Computed values

| Formula | Space group | System | Method | Remark | Result |
|---|---|---|---|---|---|
| amorphous Ga-Zn oxide (Ga:Zn = 1:5) | - | O atom (neighbours Ga at 1.83 Å (which has 3 O), Ga at 1.91 Å (4 O), Zn at 2.09 Å (5 O); 2.64 Å from the defect) at an O vacancy (charge +1; the missing O was bonded to 1 Ga and 2 Zn; nearest metals Ga at 1.8 Å, Zn at 1.8 Å, Zn at 1.8 Å, Zn at 3.1 Å and Zn at 3.4 Å) | r2SCAN meta-GGA | a learned potential made the glass; this form is never the stable one in HSE06 | l = 0 component of the spin population in the atom's PAW augmentation sphere 0.007 electrons; spin-up minus spin-down p occupancy of the atom's PAW sphere 0.063 electrons |
| Hf$_{0.5}$Zr$_{0.5}$O$_{2}$ (orthorhombic, (100) orientation) on SiO$_{2}$ (amorphous) | - | O vacancy (charge +2; 1.8 Å into the orthorhombic Hf0.5Zr0.5O2 from the interface; nearest its centre are O at 2.0 Å, O at 2.0 Å and Zr at 2.1 Å) in a stack | PBEsol on HSE06 geometries | atoms' shifts narrowly missed their lab check; one small model of the interface; the alloy is an ordered stand-in | defect-induced initial-state O 1s binding-energy shift for one atom 2.0 Å from the defect center (lower-valued of 2 site types at that distance) 0.70 eV; initial-state O 1s core-electron binding energy shift (ΔCEBE) induced by the defect on one atom lying 2.0 Å from its centre, the higher in value of 2 classes at that radius 1.51 eV; initial-state Zr 3d binding energy shift due to the defect, for a single atom 2.1 Å from the defect centre 0.71 eV; initial-state O 1s binding energy shift due to the defect, for a single atom 2.2 Å from the defect centre 0.82 eV; initial-state Hf 4f binding energy shift due to the defect, for a single atom 2.2 Å from the defect centre 0.69 eV; initial-state Zr 3d binding energy shift due to the defect, for a single atom 2.4 Å from the defect centre 0.21 eV |
| silanol-terminated SiO$_{2}$ (α-cristobalite, (101) face) with 4.9 single ≡Si–OH sites per nm² | - | Al atom (bonded to 3 H and N, and to O of the surface) of intact adsorbed AlH3(NEtMe2), adsorbate coverage of 0.61 per nm² | r²SCAN ΔSCF on r²SCAN+rVV10 geometries | not checked against measurements | core-level Al 2p3/2 binding-energy shift (relative to Al bonded to 3 H and N in gaseous AlH3(NEtMe2)) 0.13 eV; initial-state part of the Al 2p3/2 shift (relative to Al bonded to 3 H and N in gaseous AlH3(NEtMe2)) 0.95 eV; final-state (screening) part of the Al 2p3/2 shift (relative to Al bonded to 3 H and N in gaseous AlH3(NEtMe2)) -0.82 eV |
| Rh | Fm$\bar{3}$m, No. 225 | Ni solute atom at the (111) surface, nickel coverage of one atom per 8.0 Å of step, on unreconstructed vicinal (332) with terraces of width 12.3 Å and close-packed B steps exposing triangular microfacets | RPBE on rescaled PBEsol geometries | not checked against measurements | terrace-to-step segregation energy (lowest-energy site on each, positive for enrichment at steps) 0.11 eV; shift in step-edge energy per unit length for terrace-to-step transfer of nickel -13 meV/Å; dilute-limit Boltzmann estimate of log10(best step site occupancy/best terrace site occupancy) at 25 °C 1.8; dilute-limit Boltzmann estimate of log10(best step site occupancy/best terrace site occupancy) at 200 °C 1.2; dilute-limit Boltzmann estimate of log10(best step site occupancy/best terrace site occupancy) at 400 °C 0.8 |
| Mg_Ta in TaSi$_{2}$(10$\bar{1}$2) (Si-terminated, site depth 0.8 Å) | - | - | RPBE on rescaled rev-vdW-DF2 geometries | the same calculation in rev-vdW-DF2 missed its lab check on pure metals | substitution energy of Mg for Ta relative to bulk Mg and bulk Ta 1.03 eV; segregation energy ΔE$_{seg}$ referenced to a like site 4.2 Å beneath the surface (negative values favour this site) -1.77 eV |
| o-HfO$_{2}$ | Pca2$_{1}$, No. 29 | H$_\text{i}$–N$_\text{O}$, lowest-energy structure taken separately for each charge | DD-r²SCAN | not checked against measurements | relaxation volume in charge state -2 with the Fermi level at the valence band maximum 6.6 Å3; trace of the relaxation volume tensor for q = -2, E$_{F}$ at the CBM 3.0 Å3; slope of defect formation energy vs. (001) biaxial tensile strain, charge state -2, Fermi level at VBM -72 meV/%; rate of change of formation energy with axial tensile strain, stress applied along [100] only, charge -2, electron chemical potential at the valence band maximum 38 meV/% |
| low-density amorphous structure of InGaZnO$_{4}$ at 5.24 grams per cubic centimetre | - | In atom (bonded to 6 O at 2.12 to 2.36 Å), pristine, quenched model 2 | HSE06 on r²SCAN geometries | such values missed their lab check, which had only other elements; a learned potential made the glass | ¹¹⁵In quadrupole coupling C_Q (eQV_zz/h) 105 MHz |
| β-Ga2O3 | C2/m | Mn migration by the interstitial mechanism, path: the lowest for long-range travel along one line, charge +3 | DFT (PBEsol) | a rival form or path lies close; the supercell may bias an open shell's anisotropy; not checked against measurements | ΔP$_{min}$, lowest principal value of the transition-state elastic dipole tensor less the orientational average of the ground-state one (P > 0 for expansion) -4.1 eV; middle eigenvalue of ΔP = P$_{saddle}$ − ⟨P$_{ground}$ state⟩, with ⟨ ⟩ the average over orientations (positive for lattice expansion) -2.1 eV; max. principal value of the migration dipole tensor, transition state minus orientational average of the ground state (> 0 for expansion) 2.6 eV |
| clean m-ZrO$_{2}$($\bar{1}$11) | - | surface Zr atom (bonded to 6 O, and to O of the adsorbate; 1.4 Å below the adsorbate-free surface's top heavy atom; one of 3 alike) beside intact adsorbed Mo(CO)6, adsorbate coverage of 0.75 per nm² | PBEsol ΔSCF on r²SCAN+rVV10 geometries | its lab check passed, but had no case like this; its calibration, in a metal, may not carry over; less sure, as electrons probably drifted into a level that the hole pulls down; less sure for a transition metal in a compound | Zr 3d5/2 core ionization energy (relative to the vacuum level of the surface with no adsorbate, calibrated using one experimental peak) 186.43 eV |
| bare Mo(110) | - | reaction GaMe3 → GaMe2* + Me* (GaMe3 = trimethylgallium), 1.12 nm² cell | r²SCAN+rVV10 | not checked against measurements | reaction energy from the separated reactants to the adsorbed products -2.89 eV |
| one added water molecule (whole or as two hydroxyls) in amorphous In-Ga oxide (In:Ga = 2:1) | - | at a site beside a void where it rests at charge 0 as a whole molecule, with O bonded to In at 2.39 Å | HSE06 (relaxed in HSE06) | a learned potential made the glass; not checked against measurements, and a related check on crystals missed; one site in one model | energy of two hydroxyls relative to the intact molecule 0.02 eV |
| amorphous In-Ga-Zn oxide (In:Ga:Zn = 3:1:2) | - | Ga atom (bonded to 5 O at 1.90 to 2.14 Å), defect-free, quenched sample 5 | LAK on r²SCAN geometries | such values missed their lab check; a learned potential made the glass | C_Q (e²qQ/h) of ⁷¹Ga 32.9 MHz |